First-principles data

With r2SCAN+rVV10, we obtain for orthorhombic Li2PbZnO4 (space group #31) a ρ of 6.05 g/cm³, an E_hull (compound itself excluded from the hull) of 26 meV per atom and a cohesive energy (E_coh) of 4.04 eV/atom.

With r2SCAN meta-GGA, we obtain for alpha-quartz-type gallium orthoarsenate (space group #152) a ρ of 4.20 g/cm³, an E_hull (compound itself excluded from the hull) of -60 meV per atom and a cohesive energy (E_coh) of 4.50 eV/atom. Measurements on it find a density of 4.2 g/cm³ (hexagonal, calculated from X-ray cell).

Calculations on cubic BaSrPdHg (space group #216) with r2SCAN+rVV10 yield a ρ of 7.45 g/cm³, an E_hull (compound itself excluded from the hull) of 103 meV per atom, a cohesive energy (E_coh) of 2.83 eV/atom and a Fermi-level density of states of 0.71 per eV per atom.

With r2SCAN meta-GGA, we obtain for K2ZrO3 (space group Cmcm) a ρ of 3.35 g/cm³, an E_hull (compound itself excluded from the hull) of 6 meV per atom and a cohesive energy (E_coh) of 5.33 eV/atom. Experimentally, K2ZrO3 (Pnma) has a density of 3.3 g/cm³ (single crystal, X-ray density, X-ray diffraction).

With r2SCAN meta-GGA, we obtain for B2 MgAg a ρ of 6.09 g/cm³, an E_hull (compound itself excluded from the hull) of -29 meV per atom, a cohesive energy (E_coh) of 2.50 eV/atom and a Fermi-level density of states of 0.27 per eV per atom. In experiments on it, the density is 6.07 g/cm³ (beta', single crystal, 200 K).

Calculations on Na2ThH6 (space group P-62m) with r2SCAN meta-GGA yield a ρ of 4.36 g/cm³, an E_hull (compound itself excluded from the hull) of 15 meV per atom and a cohesive energy (E_coh) of 2.87 eV/atom.

With r2SCAN meta-GGA, we obtain for orthorhombic YWN3 (space group #46) a ρ of 8.65 g/cm³ and a cohesive energy (E_coh) of 6.44 eV/atom.

With r2SCAN meta-GGA, we obtain for NiRhBi6 (space group C2/m) a ρ of 10.47 g/cm³, an E_hull (compound itself excluded from the hull) of 21 meV per atom, a cohesive energy (E_coh) of 3.04 eV/atom and a Fermi-level density of states of 0.41 per eV per atom.

Calculations on cubic Zr2ReCu (space group #225) with r2SCAN+rVV10 yield a ρ of 10.25 g/cm³, an E_hull (compound itself excluded from the hull) of 33 meV per atom, a cohesive energy (E_coh) of 6.25 eV/atom and a Fermi-level density of states of 0.69 per eV per atom.

With DFT (PBE), we obtain for monoclinic Cs3Cu8Se6 (space group #12) a ρ of 5.82 g/cm³, an E_hull (compound itself excluded from the hull) of 25 meV per atom, a cohesive energy (E_coh) of 3.17 eV/atom and a Fermi-level density of states of 0.34 per eV per atom.

With DFT (PBEsol), we obtain for orthorhombic Rh2Cu (space group #59) a ρ of 11.54 g/cm³ and a Fermi-level density of states of 1.12 per eV per atom.

Calculations on CsCl-type CaPd (space group Pm-3m) with DFT (PBE) yield a ρ of 5.50 g/cm³, an E_hull (compound itself excluded from the hull) of -10 meV per atom, a cohesive energy (E_coh) of 3.47 eV/atom and a Fermi-level density of states of 0.37 per eV per atom.

With r2SCAN+rVV10, we obtain for hexagonal ThAuSi (space group #187) a ρ of 11.48 g/cm³, an E_hull (compound itself excluded from the hull) of -23 meV per atom, a cohesive energy (E_coh) of 5.84 eV/atom and a Fermi-level density of states of 0.77 per eV per atom.

With r2SCAN meta-GGA, we obtain for trigonal YCu2InP2 (space group #164) a ρ of 5.81 g/cm³, a cohesive energy (E_coh) of 4.14 eV/atom and a Fermi-level density of states of 0.208 per eV per atom.

Calculations on orthorhombic BeSi2O5 (space group #37) with r2SCAN meta-GGA yield a ρ of 2.61 g/cm³, an E_hull (compound itself excluded from the hull) of 29 meV per atom and a cohesive energy (E_coh) of 6.41 eV/atom.

Calculations on trigonal Ni2GaSb2 (space group #164) with r2SCAN meta-GGA yield a ρ of 7.02 g/cm³, a cohesive energy (E_coh) of 3.65 eV/atom and a Fermi-level density of states of 0.41 per eV per atom.

With DFT (PBE), we obtain for cubic La3Ge (space group #221) a ρ of 6.91 g/cm³, an E_hull (compound itself excluded from the hull) of 97 meV per atom, a cohesive energy (E_coh) of 4.49 eV/atom and a Fermi-level density of states of 1.37 per eV per atom.

With r2SCAN meta-GGA, we obtain for hexagonal NdNiIn (space group #189) a ρ of 8.22 g/cm³, an E_hull (compound itself excluded from the hull) of 4 meV per atom and a Fermi-level density of states of 0.95 per eV per atom.

With r2SCAN meta-GGA, we obtain for triclinic Cu6Ga4S9 (space group #1) (spin polarisation off) a ρ of 4.56 g/cm³ and a cohesive energy (E_coh) of 3.82 eV/atom.

With DFT (PBE), we obtain for cubic Pa (protactinium metal) (space group #225) a ρ of 15.18 g/cm³, a cohesive energy (E_coh) of 6.96 eV/atom and a Fermi-level density of states of 1.721 per eV per atom. Experiment gives Pa (I4/mmm) a cohesive energy of 606.7 kJ/mol (enthalpy of atomisation). Experiment gives Pa (tetragonal, I4/mmm) a density of 15.4 g/cm³ (298 K).

With r2SCAN meta-GGA, we obtain for trigonal RbGaMo2O8 (space group #164) a ρ of 3.81 g/cm³, an E_hull (compound itself excluded from the hull) of -7 meV per atom and a cohesive energy (E_coh) of 5.30 eV/atom.

With DFT (PBE), we obtain for Mo3P (space group I-42m) a ρ of 9.05 g/cm³, an E_hull (compound itself excluded from the hull) of -21 meV per atom, a cohesive energy (E_coh) of 5.97 eV/atom and a Fermi-level density of states of 0.74 per eV per atom. In the lab, Mo3P (I-42m) shows a density of 9.07 g/cm³ (α-V3S type, 298 K).

Calculations on gamma-Nb4N3 (space group #139) with r2SCAN meta-GGA yield a ρ of 8.25 g/cm³, an E_hull (compound itself excluded from the hull) of 80 meV per atom, a cohesive energy (E_coh) of 6.86 eV/atom and a Fermi-level density of states of 0.35 per eV per atom. Measurements on NbN0.75 (alloy, tetragonal, I4/mmm) find a density of 8.32 g/cm³ (300 K, 42.9 at.% N).

Calculations on orthorhombic HfBeBi (space group #63) with r2SCAN+rVV10 yield a ρ of 10.56 g/cm³, a cohesive energy (E_coh) of 4.66 eV/atom and a Fermi-level density of states of 0.318 per eV per atom.

With r2SCAN meta-GGA, we obtain for cubic RbMgBO3 (space group #198) a ρ of 3.36 g/cm³, an E_hull (compound itself excluded from the hull) of -1 meV per atom and a cohesive energy (E_coh) of 5.48 eV/atom.

With r2SCAN meta-GGA, we obtain for rhombohedral Ag3RhCl6 (space group #148) a ρ of 4.62 g/cm³, an E_hull (compound itself excluded from the hull) of 17 meV per atom and a cohesive energy (E_coh) of 2.90 eV/atom.

Calculations on trigonal PbThI6 (space group #163) with r2SCAN meta-GGA yield a ρ of 5.38 g/cm³, an E_hull (compound itself excluded from the hull) of 27 meV per atom and a cohesive energy (E_coh) of 3.19 eV/atom.

With DFT (PBEsol), we obtain for orthorhombic Er3Ni2Bi3 (space group #44) a ρ of 11.01 g/cm³ and a Fermi-level density of states of 0.15 per eV per atom.

With r2SCAN meta-GGA, we obtain for tetragonal DyNi4P2 (space group #136) a ρ of 8.59 g/cm³, an E_hull (compound itself excluded from the hull) of 7 meV per atom and a Fermi-level density of states of 0.71 per eV per atom.

Calculations on tetragonal LaEr2S3F3 (space group #129) with r2SCAN meta-GGA yield a ρ of 6.88 g/cm³ and an E_hull (compound itself excluded from the hull) of 39 meV per atom.

With DFT (PBE), we obtain for orthorhombic LuNiB4 (space group #65) a ρ of 8.25 g/cm³, a cohesive energy (E_coh) of 6.20 eV/atom and a Fermi-level density of states of 0.34 per eV per atom.

With r2SCAN meta-GGA, we obtain for rhombohedral Y3CNF2 (space group #166) a ρ of 5.31 g/cm³, an E_hull (compound itself excluded from the hull) of 38 meV per atom and a cohesive energy (E_coh) of 6.24 eV/atom.